Calculated properties

r2SCAN+U+rVV10 gives monoclinic PdMnRbCl₆ in No. 8 a distance to the next valence band of its spin of 0.01 eV.

DFT (r2SCAN) predicts that rhombohedral CrAuS₂ in No. 166 has a distance to the next valence band of its spin of 0.00 eV.

DFT (r2SCAN) predicts that Pa2AmO7 in R-3m has a distance to the next valence band of its spin of 0.18 eV.

r2SCAN+rVV10 predicts that orthorhombic Np₂OF₈ in No. 71 has a distance to the next valence band of its spin of 0.00 eV.

DFT (r2SCAN) gives orthorhombic PtAc₄LiO₈ in No. 65 a distance to the next valence band of its spin of 0.00 eV.

r2SCAN+rVV10 predicts that tetragonal Ga₄MnMgSe₈ in No. 81 has a distance to the next valence band of its spin of 0.02 eV.

r2SCAN+rVV10 gives monoclinic NpTlK₂S₄ in No. 10 a distance to the next valence band of its spin of 0.07 eV.

r2SCAN+rVV10 predicts that orthorhombic NpCuFrTe₃ in No. 63 has a distance to the next valence band of its spin of 0.00 eV.